Computed values

(110)-oriented TiAuZn2 surface in F-43m, 11.0 Å thick film by DFT (r2SCAN) -> E_surf 1.31 J/m^2
(100)-oriented Cr2NiB2 surface in Immm, 10.6 Å thick film by DFT (LDA) (remark: doubtful: it includes the strain energy of another functional's geometry) -> E_surf 4.49 J/m^2
(001)-oriented ZrGe3 surface in Cmcm, 9.6 Å thick film by PBEsol+D3(BJ) -> E_surf 1.75 J/m^2
(100)-oriented YTi2Co2 surface in I4/mmm, 16.4 Å thick film by DFT-PBEsol -> E_surf 2.01 J/m^2